- Mg2CdZnO4 (P3m1): hybrid DFT (HSE06) theoretical bandgap energy 2.45 eV
- Ba2CaZn3O3S3 (R3), -1.5% (0001) biaxial strain: hybrid DFT (HSE06) theoretical bandgap energy 3.79 eV
- ZrGeO4 (Cmmm), +3% (001) biaxial strain: hybrid DFT (HSE06) theoretical bandgap energy 2.97 eV
- BaSrTe2 (R-3m): PBEsol+D3(BJ) theoretical bandgap energy 1.55 eV